Simulation summary

DFT-r2SCAN gives B4 In1 Ir3 (space group P63/m, hexagonal) a V/N of 11.1 Å³/atom.
RPBE gives Pt/Rh(111) with an interlayer of Ni (150 °C) an energy of the most favorable exchange with the second layer of 0.44 eV.
DFT-r2SCAN gives a Ni4 Sr1 Y1(100) slab (space group F-43m, cubic) a work function φ of 2.92 eV.
DFT-r2SCAN predicts that the (100) surface of RhH (space group Fm-3m) has a surface energy γ of 1.46 J m⁻².